Relaxed structures from a DFT study of interstitial Si in Ge4Se3S (P-1)

They can include metastable forms and reference structures, such as a clean host or a free molecule. Learned potentials proposed many of the starting structures, and made any amorphous part.

A periodic cell (Ge72S18Se54Si, charge +4), relaxed in r2SCAN+rVV10:
145
Lattice="7.2487 8.5952 -10.8559 7.1351 8.7137 10.8612 10.3895 -8.62 10.8881" pbc="T T T"
S 5.492 6.435 -7.069
Ge 7.867 6.848 -6.72
Ge 10.323 9.778 -6.747
Ge 7.607 4.612 -4.139
Ge 10.044 7.586 -4.097
Se 4.253 5.049 -3.868
Se 10.122 5.031 -3.842
S 12.436 7.961 -3.742
Se 9.082 10.763 -3.737
Se 10.595 2.14 -1.661
Se 4.721 2.155 -1.674
Se 12.917 5.112 -1.691
Ge 13.975 1.785 -1.552
Se 7.146 5.026 -1.628
Se 9.559 7.89 -1.582
Se 11.997 10.803 -1.573
Ge 2.192 1.848 -1.486
Ge 8.063 1.848 -1.417
Ge 4.638 4.679 -1.356
Ge 7.029 7.546 -1.358
Ge 12.758 7.678 -1.374
Ge 11.868 13.349 -1.357
Ge 10.382 4.651 -1.335
Ge 9.494 10.422 -1.226
Ge 13.98 3.958 0.339
Ge 11.928 1.026 1.344
Ge 6.03 1.07 1.373
Ge 17.745 1.083 1.415
Se 17.555 3.708 1.418
Ge 8.476 3.903 1.427
Ge 10.87 6.864 1.383
Ge 15.659 12.632 1.351
Se 11.751 3.567 1.516
Ge 13.268 9.675 1.496
Se 3.522 0.715 1.634
Se 9.429 0.655 1.637
Se 15.27 0.724 1.635
Se 5.921 3.601 1.641
Se 8.367 6.452 1.628
Se 16.649 9.417 1.565
Se 13.16 12.221 1.641
Se 14.527 6.183 1.673
Se 10.741 9.39 1.667
Se 15.534 15.182 1.657
Si 16.081 4.87 2.751
S 4.119 -2.205 3.812
S 10.019 -2.217 3.844
S 8.983 3.538 3.796
S 7.845 9.333 3.822
Se 6.467 0.728 3.87
Se 12.386 0.742 3.852
Se 18.172 0.81 3.899
Se 11.207 6.492 3.89
S 13.709 9.396 3.873
Se 16.08 12.229 3.851
Se 10.188 12.284 3.867
Ge 6.497 -1.817 4.121
Ge 14.929 0.995 4.122
Ge 9.005 1.118 4.113
S 15.008 3.602 4.096
Ge 11.382 3.94 4.069
Ge 5.377 3.959 4.124
Se 17.173 6.366 4.091
Ge 7.908 6.909 4.129
Ge 16.112 9.655 4.097
Ge 12.707 12.707 4.136
Ge 12.41 -1.824 4.156
Ge 10.225 9.733 4.162
Ge 13.554 7.105 4.709
Ge 17.07 4.102 5.502
Ge 6.289 -4.057 6.53
Ge 8.73 -1.051 6.622
Ge 12.125 -4.004 6.664
Ge 14.596 -1.037 6.735
Ge 10.989 1.832 6.717
Ge 7.614 4.736 6.703
Ge 9.845 7.545 6.706
Ge 18.235 10.52 6.704
Ge 12.405 10.609 6.694
Ge 5.127 1.796 6.763
Ge 13.382 4.733 6.825
Ge 15.806 7.65 6.841
Ge 16.966 1.702 6.934
Ge 19.448 4.687 6.926
Se 8.775 -3.586 6.959
S 11.069 -0.616 7.005
Se 7.662 2.189 7.024
Se 13.532 2.218 7.037
Se 6.56 7.953 6.997
Se 12.403 8.016 6.972
Se 18.31 7.957 7.039
S 20.646 10.863 6.983
S 16.983 -0.695 7.135
S 10.001 5.135 7.051
S 21.8 5.09 7.138
S 14.788 10.892 7.058
S 15.805 5.172 7.258
Se 9.239 -6.479 9.148
Se 11.687 -3.548 9.171
Se 14.033 -0.666 9.235
Se 8.072 -0.582 9.204
Se 10.581 2.25 9.217
Se 7.119 5.107 9.214
Se 9.504 8.017 9.203
Ge 11.545 -1.019 9.324
Se 12.951 5.11 9.28
Se 15.36 7.999 9.293
Se 21.234 7.988 9.251
Ge 9.198 -3.963 9.432
Se 16.47 2.164 9.366
Ge 10.403 4.794 9.438
Se 18.882 5.081 9.362
Ge 8.071 2.006 9.531
Ge 7.005 7.639 9.507
Ge 12.869 7.628 9.545
Ge 13.918 1.867 9.558
Ge 18.721 7.644 9.563
Ge 16.407 4.674 9.704
Ge 9.411 -1.434 11.235
Ge 15.354 -1.761 12.207
Ge 11.947 1.082 12.302
Ge 17.81 1.065 12.34
Ge 14.291 3.998 12.27
Ge 20.18 3.999 12.252
Ge 16.714 6.836 12.341
Ge 10.811 6.891 12.31
Ge 22.568 6.865 12.305
Ge 12.956 -4.639 12.354
Se 12.815 -2.127 12.466
Se 15.272 0.768 12.52
Se 11.795 3.619 12.501
Se 17.669 3.613 12.531
Se 14.183 6.53 12.52
Se 20.053 6.536 12.527
S 13.35 -5.004 14.704
Se 15.748 -2.118 14.719
S 12.364 0.671 14.671
Se 14.708 3.647 14.765
Ge 12.577 -1.742 14.959
Ge 14.757 1.078 15.012
Ge 11.335 4.079 14.973
Ge 17.244 4.064 15.025
Ge 16.926 1.878 17.511
Ge 14.444 -1.086 17.612
S 19.3 2.285 17.891

A periodic cell (Ge72S18Se54Si), relaxed in r2SCAN+rVV10:
145
Lattice="7.2487 8.5952 -10.8559 7.1351 8.7137 10.8612 10.3895 -8.62 10.8881" pbc="T T T"
S 5.55 6.339 -7.13
Se 7.903 9.298 -7.089
Ge 7.968 6.718 -6.854
S 7.06 7.528 -4.202
Ge 7.525 4.608 -4.141
Ge 13.406 4.645 -4.088
Ge 10.025 7.623 -4.146
Ge 12.34 10.378 -4.121
Se 10.067 5.048 -3.871
S 12.456 7.973 -3.781
Ge 6.975 7.597 -1.788
Se 4.693 2.212 -1.647
Se 10.573 2.185 -1.594
Se 7.138 5.052 -1.64
Se 12.976 5.086 -1.597
Se 9.503 7.927 -1.644
Se 11.874 10.843 -1.641
Ge 2.17 1.88 -1.451
Ge 8.035 1.903 -1.393
Ge 13.918 1.853 -1.43
Ge 4.617 4.75 -1.386
Ge 10.463 4.721 -1.371
Ge 12.775 7.632 -1.408
Ge 9.357 10.462 -1.387
Ge 11.738 13.392 -1.443
Ge 17.922 1.023 1.315
Ge 6.087 1.076 1.345
Ge 15.655 12.557 1.322
Ge 11.989 1.032 1.401
Ge 8.506 3.936 1.44
Ge 10.842 6.819 1.357
Ge 16.744 6.78 1.412
Ge 13.284 9.655 1.436
Ge 14.408 3.865 1.479
Se 15.587 15.11 1.514
Se 3.585 0.696 1.613
Se 5.983 3.608 1.628
Se 17.768 3.553 1.57
Se 8.327 6.476 1.614
Se 10.756 9.35 1.628
Se 13.141 12.193 1.615
Se 15.395 0.599 1.666
Se 9.493 0.685 1.711
Se 11.889 3.557 1.694
Se 14.236 6.389 1.717
Se 16.636 9.319 1.663
S 4.133 -2.209 3.778
S 10.057 -2.228 3.847
S 3.062 3.568 3.771
S 8.926 3.579 3.823
Se 5.372 6.508 3.833
S 7.831 9.343 3.781
S 13.714 9.315 3.813
Se 16.047 12.246 3.834
Se 10.178 12.257 3.826
Se 12.469 0.645 3.928
Se 6.475 0.734 3.854
S 14.92 3.408 3.877
Se 17.152 6.428 3.909
Se 11.244 6.492 3.871
Ge 14.93 1.05 4.039
Ge 12.469 -1.947 4.121
Ge 6.517 -1.829 4.142
Ge 3.157 1.145 4.114
Ge 17.338 3.863 4.114
Ge 5.441 3.957 4.111
Ge 7.897 6.919 4.106
Ge 10.218 9.706 4.113
Ge 16.111 9.695 4.143
Ge 12.714 12.642 4.119
Ge 18.569 12.679 4.147
Ge 8.981 1.162 4.186
Ge 11.309 3.947 4.171
Ge 13.768 6.906 4.195
Si 15.817 0.277 6.362
Ge 12.081 -3.974 6.742
Ge 19.331 4.735 6.744
Ge 7.554 4.784 6.727
Ge 9.892 7.593 6.73
Ge 12.394 10.55 6.738
Ge 13.789 -1.082 6.751
Ge 8.478 -0.945 6.828
Ge 10.849 1.867 6.799
Ge 16.791 2.513 6.754
Ge 13.366 4.883 6.802
Ge 15.697 7.708 6.838
Ge 18.22 10.555 6.776
Se 8.671 -3.515 7.03
Se 14.592 -3.511 7.002
Se 7.616 2.231 7.032
Se 19.335 2.183 6.999
Se 13.424 2.284 7.033
Se 12.422 7.998 7.035
Se 18.26 8.009 7.039
S 10.827 -0.529 7.146
S 21.707 5.139 7.08
S 9.937 5.17 7.086
S 14.768 10.874 7.095
S 20.615 10.928 7.08
S 15.707 5.32 7.166
Se 9.199 -6.425 9.236
Se 11.605 -3.485 9.224
Se 13.867 -0.602 9.233
Se 16.345 2.346 9.231
Se 7.015 5.129 9.21
Se 18.762 5.116 9.229
Se 9.454 8.05 9.213
Se 21.22 8.019 9.244
Se 8.042 -0.632 9.322
Se 10.492 2.291 9.287
Se 12.861 5.16 9.288
Se 15.318 8.074 9.331
Ge 9.106 -3.888 9.517
Ge 11.347 -0.948 9.51
Ge 13.823 1.943 9.517
Ge 10.335 4.837 9.471
Ge 16.221 4.89 9.53
Ge 18.708 7.645 9.527
Ge 6.941 7.669 9.484
Ge 7.973 1.905 9.552
Ge 12.802 7.702 9.557
Ge 15.35 -1.767 12.218
Ge 14.275 4.01 12.236
Ge 20.148 3.957 12.203
Ge 13.038 -4.68 12.275
Ge 11.912 1.08 12.311
Ge 17.787 1.083 12.298
Ge 22.631 6.743 12.27
Ge 10.876 6.86 12.263
Ge 16.749 6.853 12.345
Se 12.845 -2.141 12.505
Se 15.258 0.769 12.499
Se 11.763 3.629 12.512
Se 17.634 3.623 12.505
Se 14.213 6.548 12.525
Se 20.097 6.49 12.45
S 12.347 0.72 14.678
Se 14.684 3.664 14.734
Ge 12.428 -1.704 15.009
Ge 14.735 1.107 14.991
Ge 17.216 4.058 15.01
Ge 14.395 -1.03 17.609
Ge 16.867 1.947 17.611
Se 16.926 -0.612 17.867
S 19.255 2.322 17.934

A periodic cell (Ge72S18Se54Si, charge +1, atomic moments summing to 0.6 μB), relaxed in r2SCAN+rVV10:
145
Lattice="7.2487 8.5952 -10.8559 7.1351 8.7137 10.8612 10.3895 -8.62 10.8881" pbc="T T T"
S 5.49 6.434 -7.037
Se 7.848 9.364 -6.967
Ge 7.877 6.796 -6.711
Ge 10.387 9.563 -6.733
Ge 7.549 4.651 -4.128
Ge 10.059 7.564 -4.096
Ge 12.39 10.386 -4.057
Se 10.08 5.027 -3.846
S 12.438 7.957 -3.778
Se 9.123 10.72 -3.625
S 11.484 13.636 -3.551
Se 10.58 2.137 -1.672
Se 4.674 2.22 -1.637
Se 13.007 5.049 -1.643
Se 7.093 5.112 -1.634
Se 9.52 7.855 -1.584
Ge 2.145 1.9 -1.457
Se 12.055 10.743 -1.509
Ge 8.052 1.865 -1.439
Ge 13.918 1.875 -1.428
Ge 4.584 4.755 -1.376
Ge 6.964 7.643 -1.412
Ge 12.86 7.592 -1.403
Ge 10.5 4.675 -1.342
Ge 9.558 10.331 -1.066
Ge 11.975 13.273 -1.113
Ge 6.039 1.086 1.339
Ge 11.868 1.085 1.322
Ge 16.631 6.907 1.287
Ge 17.798 1.086 1.417
Ge 14.222 3.946 1.416
Ge 8.479 3.951 1.419
Ge 10.822 6.836 1.366
Ge 15.66 12.648 1.371
Se 11.692 3.618 1.541
Ge 13.303 9.699 1.463
Se 3.523 0.742 1.627
Se 9.376 0.711 1.621
Se 5.949 3.622 1.61
Se 8.303 6.492 1.643
Se 14.122 6.514 1.587
Se 16.587 9.448 1.594
Se 15.292 0.729 1.678
Se 17.704 3.631 1.678
Se 10.761 9.371 1.664
Se 13.148 12.257 1.666
Se 15.545 15.181 1.657
S 3.223 3.459 3.723
S 10.008 -2.191 3.799
S 4.117 -2.135 3.782
Se 12.276 0.725 3.832
Se 6.434 0.77 3.849
S 8.874 3.59 3.792
S 14.399 3.639 3.77
Se 16.98 6.624 3.809
S 7.819 9.367 3.824
S 13.713 9.357 3.825
Se 5.36 6.486 3.882
Se 11.232 6.492 3.858
Se 16.068 12.293 3.863
Ge 6.485 -1.783 4.121
Ge 12.389 -1.816 4.12
Ge 8.957 1.177 4.12
Ge 14.745 1.281 4.143
Ge 11.315 3.933 4.072
Ge 5.648 3.962 4.109
Ge 17.025 4.044 4.1
Ge 7.895 6.943 4.14
Ge 13.765 6.921 4.098
Ge 19.533 7.087 4.057
Ge 16.109 9.737 4.102
Ge 10.202 9.737 4.157
Ge 12.691 12.731 4.161
Ge 19.329 4.737 4.921
Ge 6.178 -3.956 6.709
Ge 12.04 -3.939 6.744
Ge 8.659 -0.986 6.723
Ge 10.993 1.817 6.715
Ge 13.448 4.79 6.692
Ge 9.897 7.605 6.73
Ge 15.763 7.61 6.713
Ge 18.244 10.541 6.687
Ge 12.348 10.58 6.736
Ge 14.521 -0.958 6.755
Ge 16.876 1.83 6.788
Ge 7.612 4.776 6.768
Ge 21.657 7.526 6.773
Se 8.706 -3.542 6.999
Se 14.573 -3.517 7.02
Se 7.667 2.224 7.024
Se 13.529 2.24 7.009
S 15.848 5.171 7
Se 12.411 8.03 7.006
Se 18.305 7.972 6.955
S 20.63 10.922 7.048
S 11.046 -0.608 7.051
S 16.925 -0.575 7.094
S 9.986 5.179 7.058
S 14.733 10.949 7.057
Si 19.814 4.39 7.228
Se 11.61 -3.498 9.242
Se 8.131 -0.644 9.225
Se 13.991 -0.627 9.247
Se 10.589 2.266 9.217
Se 12.975 5.148 9.199
Se 18.831 5.111 9.196
Se 15.335 8.044 9.21
Se 21.21 8.034 9.24
Se 9.443 8.073 9.223
Se 9.193 -6.405 9.251
Se 16.419 2.276 9.262
Se 7.168 5.133 9.288
Ge 11.456 -0.945 9.431
Ge 10.443 4.809 9.435
Ge 16.23 4.802 9.358
Ge 18.715 7.705 9.445
Ge 9.092 -3.864 9.509
Ge 8.078 1.891 9.533
Ge 13.896 1.904 9.53
Ge 6.95 7.68 9.527
Ge 12.834 7.675 9.504
Ge 12.946 -4.635 12.18
Ge 14.253 4.08 12.186
Ge 15.329 -1.748 12.269
Ge 11.873 1.259 12.284
Ge 20.175 3.996 12.279
Ge 10.824 6.899 12.28
Ge 16.702 6.887 12.292
Ge 22.6 6.899 12.345
Ge 17.75 1.089 12.351
Se 11.72 3.816 12.394
Se 12.801 -2.118 12.505
Se 17.655 3.642 12.496
Se 20.076 6.533 12.497
Se 14.18 6.596 12.484
Se 15.217 0.776 12.559
S 12.185 1.182 14.645
Se 14.683 3.751 14.7
Se 20.558 3.671 14.769
Ge 11.358 4.073 14.923
Ge 14.563 1.231 15.027
Ge 17.21 4.106 14.982
Ge 16.836 1.958 17.619
Se 16.903 -0.621 17.901
S 19.229 2.342 17.928

A periodic cell (Ge72S18Se54Si, charge -2), relaxed in r2SCAN+rVV10:
145
Lattice="7.2487 8.5952 -10.8559 7.1351 8.7137 10.8612 10.3895 -8.62 10.8881" pbc="T T T"
S 5.546 6.394 -7.019
Se 7.898 9.317 -6.994
Ge 7.938 6.784 -6.72
Ge 7.569 4.635 -4.107
Ge 10.011 7.623 -4.133
Ge 12.331 10.426 -4.121
Se 10.093 5.042 -3.859
S 12.4 7.995 -3.799
Se 4.688 2.194 -1.628
Se 10.588 2.173 -1.621
Se 7.136 5.07 -1.621
Se 12.998 5.085 -1.637
Se 9.509 7.938 -1.597
Se 11.923 10.847 -1.599
Ge 8.071 1.835 -1.413
Ge 2.168 1.875 -1.405
Ge 13.951 1.853 -1.378
Ge 10.48 4.716 -1.361
Ge 6.987 7.605 -1.402
Ge 12.841 7.626 -1.435
Ge 4.591 4.719 -1.321
Ge 9.415 10.462 -1.259
Ge 11.787 13.391 -1.328
Ge 6.168 0.989 1.35
Ge 11.956 1.047 1.363
Ge 17.853 1.052 1.409
Ge 8.653 3.883 1.414
Ge 14.37 3.902 1.447
Ge 10.884 6.83 1.38
Ge 16.763 6.808 1.402
Ge 15.664 12.583 1.379
Ge 13.311 9.682 1.474
Se 3.654 0.563 1.597
Se 6.156 3.535 1.582
Se 11.841 3.584 1.579
Se 8.389 6.431 1.648
Se 14.241 6.463 1.617
Se 16.648 9.351 1.631
Se 9.448 0.666 1.656
Se 15.337 0.695 1.683
Se 17.783 3.576 1.664
Se 10.781 9.358 1.683
Se 13.155 12.227 1.676
Se 15.606 15.109 1.656
Si 3.423 3.295 3.323
S 4.18 -2.274 3.786
S 9.028 3.537 3.791
S 14.631 3.595 3.782
S 7.857 9.306 3.842
S 13.759 9.305 3.828
S 10.043 -2.224 3.853
Se 6.486 0.727 3.866
Se 12.338 0.722 3.878
Se 5.407 6.457 3.852
Se 11.31 6.464 3.869
Se 17.128 6.502 3.902
Se 16.107 12.227 3.867
Se 10.195 12.259 3.889
Ge 3.213 0.98 4.069
Ge 9.024 1.137 4.148
Ge 5.672 3.902 4.054
Ge 11.424 3.898 4.089
Ge 7.906 6.877 4.138
Ge 13.838 6.868 4.114
Ge 16.162 9.676 4.122
Ge 6.523 -1.839 4.151
Ge 12.421 -1.821 4.211
Ge 14.845 1.244 4.155
Ge 17.28 3.921 4.162
Ge 10.242 9.704 4.167
Ge 12.722 12.68 4.169
S 19.747 4.394 4.585
Ge 6.178 -3.977 6.731
Ge 12.079 -3.982 6.694
Ge 8.658 -0.996 6.731
Ge 11.001 1.821 6.737
Ge 7.56 4.778 6.728
Ge 14.556 -1.007 6.764
Ge 16.872 1.807 6.815
Ge 13.521 4.763 6.763
Ge 15.842 7.524 6.758
Ge 21.644 7.549 6.822
Ge 9.91 7.567 6.752
Ge 12.374 10.546 6.754
Ge 18.268 10.49 6.76
Se 8.7 -3.554 7.021
Se 14.593 -3.563 7.038
Se 7.622 2.23 7.014
Se 13.534 2.212 7.05
Se 12.437 7.995 7.033
S 11.046 -0.603 7.065
S 16.937 -0.633 7.114
Ge 19.279 4.785 7.081
S 9.974 5.145 7.057
S 15.907 5.118 7.147
Se 18.356 7.929 7.079
S 14.756 10.922 7.084
S 20.645 10.907 7.1
Se 19.389 2.212 7.155
S 21.699 5.138 7.228
Se 11.61 -3.503 9.177
Se 14.005 -0.669 9.25
Se 8.122 -0.644 9.216
Se 10.551 2.253 9.226
Se 12.933 5.117 9.235
Se 9.486 8.017 9.239
Se 15.367 8.005 9.249
Se 9.225 -6.419 9.253
Se 16.429 2.228 9.323
Se 7.058 5.119 9.255
Se 21.237 8.025 9.322
Ge 11.469 -0.975 9.438
Ge 10.393 4.802 9.424
Ge 9.119 -3.879 9.526
Ge 8.042 1.891 9.511
Ge 6.983 7.65 9.536
Ge 12.856 7.643 9.53
Ge 13.919 1.859 9.564
Ge 16.268 4.771 9.562
Se 18.791 5.126 9.642
Ge 18.723 7.669 9.623
Ge 13.019 -4.698 11.977
Ge 14.291 4.009 12.22
Ge 15.363 -1.782 12.259
Ge 11.941 1.126 12.338
Ge 20.152 3.997 12.259
Ge 10.914 6.751 12.279
Ge 16.754 6.838 12.341
Ge 17.776 1.056 12.377
Se 11.768 3.68 12.42
Ge 22.629 6.862 12.373
Se 12.867 -2.188 12.482
Se 14.228 6.539 12.523
Se 15.245 0.747 12.57
Se 17.649 3.596 12.603
Se 20.106 6.53 12.606
S 12.244 0.995 14.674
Se 14.689 3.701 14.738
Ge 11.409 3.982 14.935
Ge 12.47 -1.789 14.981
Ge 14.589 1.152 15.046
Ge 17.21 4.066 15.073
Ge 16.878 1.922 17.624
Se 16.937 -0.628 17.922
S 19.262 2.322 17.942

A periodic cell (Ge72S18Se54Si, charge -1, atomic moments summing to 0.6 μB), relaxed in r2SCAN+rVV10:
145
Lattice="7.2487 8.5952 -10.8559 7.1351 8.7137 10.8612 10.3895 -8.62 10.8881" pbc="T T T"
S 5.547 6.395 -7.012
Se 7.896 9.311 -6.99
Ge 7.936 6.771 -6.716
Ge 7.566 4.631 -4.112
Ge 10.012 7.621 -4.112
Ge 12.324 10.424 -4.105
Se 10.084 5.048 -3.848
S 12.4 7.995 -3.789
Se 4.707 2.179 -1.629
Se 10.591 2.168 -1.614
Se 7.125 5.084 -1.613
Se 12.999 5.082 -1.63
Se 9.499 7.93 -1.584
Se 11.932 10.841 -1.589
Ge 8.072 1.839 -1.411
Ge 2.191 1.862 -1.402
Ge 13.944 1.856 -1.373
Ge 10.486 4.709 -1.351
Ge 6.972 7.623 -1.391
Ge 12.837 7.622 -1.424
Ge 4.611 4.702 -1.32
Ge 11.796 13.386 -1.32
Ge 9.424 10.453 -1.238
Ge 6.157 0.983 1.358
Ge 17.84 1.035 1.409
Ge 11.936 1.062 1.367
Ge 8.648 3.895 1.416
Ge 10.877 6.838 1.38
Ge 16.745 6.812 1.402
Ge 15.655 12.581 1.378
Ge 14.349 3.908 1.451
Ge 13.308 9.685 1.47
Se 3.639 0.555 1.587
Se 6.145 3.54 1.559
Se 11.823 3.597 1.586
Se 14.228 6.467 1.621
Se 16.647 9.351 1.629
Se 9.428 0.685 1.665
Se 15.33 0.696 1.695
Se 17.737 3.574 1.658
Se 8.381 6.441 1.652
Se 10.778 9.366 1.683
Se 13.146 12.23 1.673
Se 15.597 15.107 1.656
Si 3.434 3.267 3.404
S 4.17 -2.269 3.783
S 8.993 3.55 3.797
S 14.61 3.607 3.795
Se 5.408 6.457 3.842
S 7.852 9.312 3.846
S 13.756 9.309 3.829
S 10.022 -2.208 3.857
Se 6.468 0.735 3.871
Se 12.323 0.731 3.884
Se 11.301 6.469 3.872
Se 17.127 6.495 3.903
Se 16.1 12.226 3.868
Se 10.193 12.263 3.907
Ge 3.189 0.939 4.046
Ge 5.688 3.934 4.011
Ge 11.396 3.906 4.098
Ge 7.916 6.889 4.141
Ge 13.829 6.875 4.122
Ge 16.156 9.676 4.123
Ge 6.515 -1.834 4.154
Ge 12.402 -1.811 4.217
Ge 9.006 1.15 4.159
Ge 14.823 1.252 4.172
Ge 17.232 3.919 4.166
Ge 10.241 9.707 4.169
Ge 12.723 12.681 4.166
S 19.731 4.382 4.58
Ge 6.173 -3.981 6.734
Ge 12.07 -3.977 6.735
Ge 8.641 -0.99 6.739
Ge 10.993 1.826 6.737
Ge 7.555 4.783 6.743
Ge 9.91 7.577 6.749
Ge 12.385 10.539 6.741
Ge 14.548 -0.99 6.777
Ge 16.872 1.816 6.829
Ge 13.506 4.764 6.762
Ge 15.833 7.528 6.77
Ge 21.634 7.543 6.835
Ge 18.267 10.497 6.762
Se 8.692 -3.55 7.028
Se 7.612 2.232 7.02
Se 12.438 7.991 7.034
Se 14.588 -3.55 7.066
S 11.032 -0.6 7.07
S 16.93 -0.617 7.124
Se 13.529 2.215 7.055
Ge 19.3 4.765 7.09
S 9.957 5.156 7.066
Se 18.347 7.937 7.089
S 14.766 10.92 7.083
S 20.646 10.902 7.102
Se 19.394 2.207 7.174
S 15.892 5.12 7.15
S 21.705 5.129 7.232
Se 11.601 -3.494 9.218
Se 8.116 -0.644 9.226
Se 10.547 2.258 9.227
Se 12.93 5.114 9.241
Se 9.472 8.029 9.246
Se 9.216 -6.413 9.265
Se 13.989 -0.659 9.262
Se 16.422 2.24 9.326
Se 7.064 5.126 9.263
Se 15.36 8.009 9.256
Se 21.227 8.026 9.325
Ge 11.452 -0.956 9.443
Ge 10.393 4.8 9.432
Ge 9.099 -3.875 9.533
Ge 8.038 1.891 9.517
Ge 12.849 7.642 9.534
Ge 6.964 7.659 9.539
Ge 13.911 1.87 9.571
Ge 16.252 4.78 9.559
Se 18.785 5.128 9.61
Ge 18.713 7.676 9.628
Ge 12.946 -4.634 12.06
Ge 15.366 -1.769 12.247
Ge 14.282 4.013 12.223
Ge 11.936 1.129 12.325
Ge 20.148 4.006 12.28
Ge 10.901 6.739 12.274
Ge 16.734 6.857 12.344
Ge 17.783 1.069 12.376
Se 11.76 3.677 12.432
Ge 22.617 6.864 12.381
Se 12.856 -2.151 12.504
Se 14.21 6.543 12.527
Se 15.25 0.753 12.565
Se 17.642 3.609 12.601
Se 20.093 6.539 12.608
S 12.252 0.961 14.665
Se 14.678 3.701 14.741
Ge 11.395 3.994 14.943
Ge 12.449 -1.737 15.016
Ge 14.601 1.153 15.042
Ge 17.197 4.083 15.076
Ge 16.862 1.927 17.64
Se 16.923 -0.627 17.923
S 19.251 2.32 17.977

A periodic cell (Ge32S8Se24Si, charge +2), relaxed in r2SCAN+rVV10 with forces of up to 0.13 eV/Å left:
65
Lattice="-11.7588 0.0165 -0.0215 3.5389 -2.9523 -10.8487 -3.7098 -11.5476 0.0072" pbc="T T T"
Ge -0.183 -13.308 -10.641
Ge -5.857 -13.442 -9.575
Ge -6.998 -7.706 -9.582
Ge -1.098 -7.703 -9.523
Ge -4.497 -4.843 -9.462
Ge -9.228 -10.718 -9.394
Ge 1.456 -4.938 -9.42
Se -2.285 -13.88 -9.288
Se -8.375 -13.842 -9.292
Se -0.044 -11.141 -9.252
Ge -3.497 -10.526 -9.32
Se -7.039 -5.15 -9.289
Se -6.001 -10.903 -9.231
Se -9.487 -8.169 -9.235
Se -3.622 -8.007 -9.227
Se -1.092 -5.157 -9.202
Si -0.993 -12.662 -7.627
Se -6.563 -7.992 -7.058
S -9.899 -5.232 -7.078
S -4.078 -5.127 -7.074
S -8.842 -11.032 -7.03
Se -0.681 -7.967 -6.997
Se -1.814 -2.214 -7.046
S -3.319 -10.673 -6.797
Ge -7.52 -4.968 -6.777
Se -7.386 -2.407 -6.762
Ge -4.804 -1.88 -6.77
Ge -6.487 -10.524 -6.737
Ge -9.907 -7.655 -6.737
Ge -4.051 -7.532 -6.736
Ge -1.693 -4.753 -6.715
Ge -3.142 -13.031 -6.127
Ge -0.999 -10.35 -6.104
Ge -4.411 -9.79 -4.369
Ge -2.059 -6.87 -4.162
Ge -11.217 -4.04 -4.194
Ge -8.784 -1.375 -4.197
Ge -10.222 -9.837 -4.129
Ge -7.955 -6.959 -4.123
Ge -5.465 -3.977 -4.097
Ge -3.189 -1.204 -4.114
S -2.008 -9.37 -3.902
Se -11.283 -6.558 -3.867
Se -4.341 -12.286 -3.829
S -7.877 -9.4 -3.801
Se -5.441 -6.525 -3.824
S -8.836 -3.736 -3.759
S -3.061 -3.601 -3.784
Se -10.075 -12.355 -3.738
Se -4.963 -9.312 -1.758
Se -10.76 -9.409 -1.653
Se -11.803 -3.675 -1.721
Se -9.331 -0.788 -1.717
Se -8.361 -6.547 -1.605
Se -2.497 -6.498 -1.645
Se -5.926 -3.655 -1.585
Se -3.493 -0.725 -1.608
Ge -13.219 -9.832 -1.531
Ge -7.479 -9.746 -1.425
Ge -8.449 -4.009 -1.354
Ge -2.587 -3.963 -1.421
Ge -10.874 -6.86 -1.334
Ge -5.009 -6.77 -1.336
Ge -0.009 -1.226 -1.311
Ge -5.979 -1.135 -1.203
